r²SCAN+rVV10//rev-vdW-DF2 gives the reaction Ru(C6H6)(chd)* → Ru(cyclo[CH2CHCHCHCHCH])(C6H6)* + H* on Ru(10-15) precovered with 5.9 NH per nm² (1.69 nm² cell, chd: 1,3-cyclohexadiene) (remark: the same calculation in rev-vdW-DF2 missed its lab check on clean surfaces' barriers; the barrier may be far too high, as the path may not begin at the reactant's lowest pose; the layer rearranges into a higher form than its reference, and a lower one may exist; the search may have missed a lower arrangement of the layer; DFT didn't follow the whole path; the clean surface's value is doubtful) a coverage-induced shift of the transition-state energy from its clean-surface value, both relative to the gas phase of 2.72 eV.